Formula & System & Functional & Remark & Binding energy of the Ir 4f7/2 photoemission line (zero at the Fermi level, calibrated using one measured line) [eV] & Ir 4f7/2 BE shift from the substrate signal [eV] & Initial-state part of BE(Ir 4f7/2) − BE(substrate Ir 4f7/2) [eV] & Final-state contribution to the Ir 4f7/2 core-level shift relative to the substrate peak [eV] \\
\hline
(2×2)-O_fcc/Ir(111) at θ_O = 0.25 & surface Ir atom (bonded to 9 Ir, and to F of the adsorbate; 1.2 Å below the adsorbate-free surface's top heavy atom) beside reacted CF (split into CO (with O from the slab, on Ir) and F (on Ir)), areal coverage of 0.98 per square nanometer & r2SCAN ΔSCF on r2SCAN+rVV10 geometries & its lab check passed, but had no case like this; other products may be lower & 61.03 & 0.22 & 0.20 & 0.02 \\